α-cristobalite SiO2(101) with 4.9 NH2 per nm², reaction N-H* + MgCp2 → N-Mg(C5H5)* + CpH (first ligand exchange), 1.63 nm² cell by transition-state theory on HSE06-D3(BJ)//r²SCAN+rVV10 with a ωB97M-V cluster correction (remark: r2SCAN+rVV10 missed its lab check on barriers; the surface is metastable, as it has a lower form) -> log10 of the rate constant (s⁻¹) for reaction from the adsorbed state at 100 °C 0.6, log10 of the rate constant (s⁻¹) for reaction from the adsorbed state at 200 °C 3.2, log10 of the rate constant (s⁻¹) for reaction from the adsorbed state at 300 °C 4.9, log10 of the rate constant (s⁻¹) for reaction from the adsorbed state at 400 °C 6.1
monoclinic tungstic oxide (WO₃) (P2₁/c, no. 14), Sr at the W position by r²SCAN with HSE06 band edges -> ZPL of the conduction-band-to-defect transition (initial charge state +4) 2.13 eV, relaxation energy E_rel (electron capture, initial charge +4) 0.90 eV, PL FWHM (300 K, electron capture, initial charge +4) 0.63 eV